First-principles data

one-shot HSE06 on r2SCAN+rVV10 orbitals and geometries gives a free-standing slab model of the anatase (I41/amd) TiO<sub>2</sub> (112) surface containing 6 cation layers (adsorbate density 1 H<sub>2</sub>O/29 Å² on each face) (remark: not checked against measurements; sensitive to the arrangement of H; one-shot gaps come out too wide in this compound; the k-mesh can miss a band edge) an electron affinity (from the bulk band edge, mean of both faces) of 3.98 eV. RPBE on r2SCAN geometries predicts that Mo impurity in NbN (P-6m2) (element-rich limits at μ<sub>i</sub> = μ<sub>i</sub>(pure element) or where a vacancy formation energy reaches zero, other compounds neglected) (remark: the same calculation in r2SCAN missed its lab check) has an equilibrium activation energy of diffusion by Nb vacancies, from its most stable site (Nb-rich) of 6.09 eV and an equilibrium activation energy of diffusion by Nb vacancies, from its most stable site (N-rich) of 4.18 eV.